Calculations on primitive tetragonal YRh$_4$B$_4$ (r2SCAN structure) with r²SCAN + Boltzmann transport with a constant mean free path (remark: not checked against measurements) yield a transverse orbital magnetoresistance ratio averaged over three axes for field times mean free path of 100 T nm of 2.0 %, a transverse orbital magnetoresistance ratio averaged over three axes for field times mean free path of 1000 T nm of 40 %, a three-axis-averaged longitudinal orbital magnetoresistance at Bλ = 100 T·nm of 1.1 % and a three-axis-averaged longitudinal orbital magnetoresistance at Bλ = 1000 T·nm of 18 %.
Calculations on beta-molybdenum monoboride (r2SCAN structure, axes c < a < b) with r²SCAN + Boltzmann transport with a constant mean free path (remark: not checked against measurements) yield a transverse orbital magnetoresistance ratio averaged over three axes for field times mean free path of 100 T nm of 0.77 %, a transverse orbital magnetoresistance ratio averaged over three axes for field times mean free path of 1000 T nm of 24 %, a three-axis-averaged longitudinal orbital magnetoresistance at Bλ = 100 T·nm of 0.46 % and a three-axis-averaged longitudinal orbital magnetoresistance at Bλ = 1000 T·nm of 15 %.
Calculations on trinickel boride (space group Pnma, orthorhombic) (r2SCAN structure, axes c < a < b) with r²SCAN + Boltzmann transport with a constant mean free path (remark: not checked against measurements) yield a transverse orbital magnetoresistance ratio averaged over three axes for field times mean free path of 100 T nm of 2.0 %, a transverse orbital magnetoresistance ratio averaged over three axes for field times mean free path of 1000 T nm of 41 %, a three-axis-averaged longitudinal orbital magnetoresistance at Bλ = 100 T·nm of 1.1 % and a three-axis-averaged longitudinal orbital magnetoresistance at Bλ = 1000 T·nm of 21 %.
Calculations on CsK$_2$ (space group P6$_3$/mmc, hexagonal) (r2SCAN structure) with r²SCAN + Boltzmann transport with a constant mean free path (remark: not checked against measurements) yield a transverse orbital magnetoresistance ratio averaged over three axes for field times mean free path of 100 T nm of 6.1 %, a transverse orbital magnetoresistance ratio averaged over three axes for field times mean free path of 1000 T nm of 110 %, a three-axis-averaged longitudinal orbital magnetoresistance at Bλ = 100 T·nm of 3.0 % and a three-axis-averaged longitudinal orbital magnetoresistance at Bλ = 1000 T·nm of 38 %.